Calculated properties

According to r²SCAN on r²SCAN+rVV10 geometries, a freestanding (100)-oriented ZrO2 thin film 6 cation layers thick, cut from the ferroelectric orthorhombic Pca2_1 phase (c as the polar axis, adsorbate-free 1×2 supercell of area 51 Å² containing 1 Be_Zr and 1 V_O, dopants in the first cation layer from the surface) (remark: the same calculation in r2SCAN+rVV10 missed its lab check; the doped film is only metastable with the dopants in the middle; includes a rearrangement of a face with the dopants in the middle) has a Be segregation energy relative to the film centre, negative when favourable of -1.834 eV per Be.